Calculated properties

| Crystal | Symmetry | Case | Theory | Result | measured |
|---|---|---|---|---|---|
| CdSiP2 chalcopyrite | - | - | r2SCAN+rVV10 | bulk modulus B 86 GPa | bulk modulus 97 GPa (chalcopyrite) |
| SrF2 | Pnma | - | HSE06 hybrid DFT | calculated smallest direct gap 9.42 eV | - |
| Zn3TiGe2O9 | P-3 | - | r2SCAN+rVV10, averaged at 300 K | average effective mass of holes 5.09 mₑ | - |
| Bi4FeAl3O12 | R3c, No. 161 | - | r2SCAN+U | atomic volume 12 Å³/atom | - |
| La3N4H3 | P2, No. 3 | - | r2SCAN meta-GGA | magnetic moment 0.0 μB per atom | - |
| PdTe3 | R-3m, No. 166 | - | r2SCAN meta-GGA | atomic volume 26 Å³/atom | - |
| CdMn3Te4 | P-43m | neutral Te vacancy, Te-rich | r2SCAN+rVV10 | ΔEf 3.3 eV | - |
| AgCd2GaSe2S2 | Cm | - | the study of doping limits (r2SCAN+rVV10, against HSE06's band edges) | n-type doping limit (E_CBM − EF) 0.21 eV; p-type doping limit relative to the valence band maximum 0.42 eV | - |
| Ti2Co2SnSb | P-4m2 | - | r2SCAN meta-GGA | magnetic moment 0.0 μB per atom | - |
| AgScS2 | P3m1, No. 156 | - | derived from HSE06, and from the study of doping limits (r2SCAN, against HSE06's band edges) | energy difference between the n-type and p-type doping limits 0.54 eV | - |
| CsPt6Te2 | P4/mmm, No. 123 | - | r2SCAN+rVV10 | shear modulus 23 GPa; E-modulus 61 GPa | - |
| Ac2MgHfTe6 | P21/c, No. 14 | - | a fit to the RPA's screening (on r2SCAN's bands) | screening parameter 1.22 Å⁻¹ | - |
| Ti2Sb3S4 | P-1, No. 2 | - | r2SCAN+D3 | magnetic moment 0.0 μB per atom | - |
| CaMg2AlN3 | P63mc | - | r2SCAN+rVV10 | atomic volume 12 Å³/atom | - |
| Al2Ti3O2N4 | R-3m, No. 166 | - | r2SCAN meta-GGA | magnetic moment 0.0 μB per atom | - |
| BaTi3N4 | P4/nmm, No. 129 | - | r2SCAN meta-GGA | formation energy per atom -1.6 eV/atom | - |
| HfMo2N4 | Pnnm, No. 58 | - | r2SCAN meta-GGA | bulk modulus B 263 GPa | - |
| ScPd7 | I4/mmm, No. 139 | - | r2SCAN meta-GGA | formation energy per atom -0.5 eV/atom | - |
| Rb4KCuO3 | Immm, No. 71 | - | r2SCAN+rVV10 | atomic volume 24 Å³/atom | - |
| Ba5Sr7Sc2In2Ir4O24 | P2, No. 3 | - | r2SCAN meta-GGA | atomic volume 15 Å³/atom | - |
| KNa(HNO3)4(NO3)2 | P1 | no spin | r2SCAN+rVV10 | atomic volume 11 Å³/atom | - |
| BaZnAl4Si2 | R3m, No. 160 | - | r2SCAN meta-GGA | magnetic moment 0.0 μB per atom | - |
| Cu2PdMoTe4 | P-42m | - | r2SCAN meta-GGA | formation energy per atom -0.2 eV/atom | - |
| Ba3V2O8 | R-3m | - | a fit to the RPA's screening (on r2SCAN's bands) | screening parameter 1.38 Å⁻¹ | - |